{"compound": "delafossite CuInO₂", "system": "uniaxially strained by -0.5% along [0001]", "method": "evGW@r2SCAN", "computed minimum vertical band gap [eV]": 2.879}
{"compound": "CuAg₂C₃N₃SeS₂", "space_group": "Cm, no. 8", "method": "DFT-r2SCAN", "average S nearest-neighbor distance [angstrom]": 1.658, "average Se nearest-neighbor distance [angstrom]": 1.816}